Calculated properties

compound & case & method & remark & mean energy of the lowest majority-spin Mo d level in the conduction band (above the valence band edge) [eV] & bottom of the lowest majority-spin Mo d level in the conduction band (above the valence band edge) [eV] & top of the lowest majority-spin Mo d level in the conduction band (above the valence band edge) [eV] & filling of the lowest majority-spin Mo d level in the conduction band [%] & share on Mo of the lowest majority-spin Mo d level in the conduction band [%] \\
\hline
Zn-site-doped ZnO (P63mc, [Mo]/([Mo]+[Zn]) = 6.25%, N_Mo = 2.6×10²¹ cm⁻³) & periodic array of neutral dopants, at the undoped r2SCAN lattice, site symmetry m, no spin-orbit coupling & LAK on r2SCAN geometries & not checked against measurements; another form is close in energy, and other methods may prefer it & 2.13 & 1.73 & 2.65 & 100 & 63 \\